Calculated properties

formula, symmetry, functional, result
AcCeK2Se4, P2/m, r²SCAN+rVV10, largest on-site spin moment (sphere-integrated) 1.02 μB
Co2NbB2, Cmc21, DFT (r2SCAN), largest on-site spin moment (sphere-integrated) 0.70 μB
Ba2Rh3O8, C2/m, DFT (r2SCAN), largest on-site spin moment (sphere-integrated) 0.37 μB
RuFeMn2N4, P1, DFT (r2SCAN), largest on-site spin moment (sphere-integrated) 2.77 μB
Li5ReO5, C2/m, DFT (r2SCAN), largest on-site spin moment (sphere-integrated) 0.79 μB
In4NiEu, Cmcm, DFT (r2SCAN), largest on-site spin moment (sphere-integrated) 6.85 μB
Mn3Nb2Ge, R-3m, DFT (r2SCAN), largest on-site spin moment (sphere-integrated) 2.95 μB
CrAlY2O6, P21/c, r²SCAN+U, largest on-site spin moment (sphere-integrated) 2.40 μB; energy of the lowest competing magnetic order relative to the lowest altermagnetic order -0.6 meV per magnetic atom